Calculated properties

HgPd5Se (#123), Te dopant on a Se site, 1 in 4 / GGA-PBEsol / mean density of states in a window of roughly ±0.4 eV centred on EF 0.360 states/eV per atom